DFT results

SnMgGeO3 (space group Cm) by PBEsol (remark: doubtful: the cell and its end members may not have kept one structure) -> mixing energy relative to MgSn2O3 and MgGe2O3 in the C2/m structure 12.75 meV atom⁻¹